PBEsol predicts that Cu-site Mg in Cu3SbS4 (P-43m) (1 in 12) has a density of states N(E) averaged over approximately EF ± 0.4 eV of 0.332 states/eV per atom.
mBEEF gives Ta3Nb3Pt2 (R32) a density of states N(E) averaged over approximately EF ± 0.4 eV of 0.995 states/eV per atom.